First-principles data

HSE predicts that ordered YTe₀.₅S₀.₅ (R3̄m, rhombohedral) has a calculated band gap with SOC of 0.00 eV.
r²SCAN predicts that YIrGa₃ (Pm3̄m, cubic) has a calculated band gap with SOC of 0.00 eV.
r²SCAN gives Pa₂H₂SeS (P3̄m1, trigonal) a calculated band gap with SOC of 0.00 eV.
HSE predicts that Rb₂Sc₂Sb₂S (I4/mmm, tetragonal) has a calculated band gap with SOC of 0.00 eV.
r²SCAN predicts that Co5Ir4 (I4/mmm) has a calculated band gap with SOC of 0.00 eV.
r²SCAN predicts that MoCoIr2 (Amm2) has a calculated band gap with SOC of 0.00 eV.
r2SCAN+rVV10 predicts that Y₆Te₃SeS₂ (C2/m, monoclinic) has a calculated band gap with SOC of 0.00 eV.
r²SCAN gives Ti₅FeSn₃ (Pbcm, orthorhombic) a calculated band gap with SOC of 0.00 eV.